Simulation summary

## zinc-blende SiC, Ge_C, charge state 0, 1×10²⁰ defects per cm³
r²SCAN + T-matrix and Boltzmann transport results
remark: this method missed its lab check; may not be converged in the phonon mesh
lattice thermal conductivity at 300 K with a boundary scattering length of 20 nm: 29.1 W/m-K
lattice thermal conductivity at 300 K with a boundary scattering length of 100 nm: 62.0 W/m-K
lattice thermal conductivity at 300 K with a boundary scattering length of 1000 nm: 103 W/m-K